Calculated properties

r²SCAN+rVV10 gives an As atom (bonded to 2 H and C, and to Cu of the surface) of intact adsorbed AsH2(tBu) on Cu(111) (clean surface) (coverage 1.14 per nm²) a d_As-H of 1.51 Å, a d_As-C of 2.01 Å, a distance from adsorbate As to the bonded surface Cu atom of 2.35 Å and a vertical distance above the highest heavy atom of the adsorbate-free surface of 2.4 Å.